Task: estimate the DSH result for C3HClTe3 [P21/c] (at 4 GPa).
Answer: computed E_gap 1.24 eV

Task: estimate the r2SCAN+SOC result for WCo [Pm-3m, cubic] (remark: not the ground state).
Answer: computed E_gap 0.00 eV